First-principles data

[unimolecular rate theory on ωB97M(2)//PBE0-D3(BJ)] gaseous CHCCHCCO, 10 Pa in 100 Pa of N2 (remark: the same calculation in ωB97M-V missed its lab check on main-group rates; faster routes may be missing): log10 of an upper bound on the total one-step unimolecular decomposition rate in s⁻¹ (100 °C) = -32.2, log10 of an upper bound on the total one-step unimolecular decomposition rate in s⁻¹ (200 °C) = -21.8, log10 of an upper bound on the total one-step unimolecular decomposition rate in s⁻¹ (300 °C) = -15.1, log10 of an upper bound on the total one-step unimolecular decomposition rate in s⁻¹ (400 °C) = -10.3, temperature at which an upper bound on the total one-step unimolecular decomposition rate reaches 0.01 s⁻¹ = 700 °C